Simulation summary

Task: estimate the r2SCAN+rVV10 result for the reaction C3H9OSi* + H2O → C3H10OSi + OH* at a full inhibitor layer of methoxytrimethylsilane (bound by SiMe3(OMe) + H* → SiC3H9* + CH4O; 2.5 per nm²) on amorphous HfO2 with 6.7 OH/nm² (slab cell with a surface area of 1.19 nm²) (remark: one patch of a glass that a learned potential made).
Answer: QTAIM charge of the reacting Hf atom at the transition state 2.76 e and QTAIM charge of the reacting H atom at the transition state 0.64 e